orthorhombic Cu2GeS2Se [Imm2], (010)-oriented surface, slab thickness = 5.6 Å; r2SCAN meta-GGA; surface energy: 0.43 J/m2
tetragonal intermetallic Ca2Pt4Ga3Al [P-4m2]; r2SCAN+SOC; density of states within about 0.4 eV of the Fermi level: 0.390 states/eV per atom